DFT results

* ordered Mg0.5Zn0.5SnAs2 (space group I-4, #82): r²SCAN+rVV10 bulk elastic modulus 60 GPa
* HoMn6Ge6 (space group P6/mmm, #191): r²SCAN cell volume per atom 14 A^3/atom
* Fe2Zn5 (space group P4/mbm, #127): r²SCAN mass per unit volume 7.50 g/cm^3, energy relative to the most stable decomposition products 50 meV/atom, cohesion energy 2.36 eV atom⁻¹, total density of states (TDOS) at EF 0.42 per eV per atom
* RaSr3Ti4O12 (space group I4mm): HSE calculated band gap 3.4 eV
* Ca2BN2F (space group Pnma, #62): HSE calculated band gap 4.1 eV
* RuNbO4 (space group C2/m): r²SCAN bulk elastic modulus 222 GPa
* YIn(BO3)2 (space group R-3, #148): r²SCAN cell volume per atom 11 A^3/atom
* La3Si2O (space group Cmmm, #65), (101)-oriented surface: r²SCAN+rVV10 workfunction 2.8 eV
* SrAgSn (space group Pnma, #62): r²SCAN ΔHf -0.5 eV atom⁻¹
* HfNb3Al2C2 (space group P3m1): r²SCAN mass per unit volume 7.42 g/cm^3, energy relative to the most stable decomposition products 45 meV/atom, cohesion energy 6.65 eV atom⁻¹, total density of states (TDOS) at EF 0.37 per eV per atom
* La3Al5O12 garnet: HSE06+D3 ΔHf -3.4 eV atom⁻¹
* HgGaSbTe (space group R3m, #160): r²SCAN with spin-orbit coupling E_inv (r2SCAN, negative for inverted bands) -0.43 eV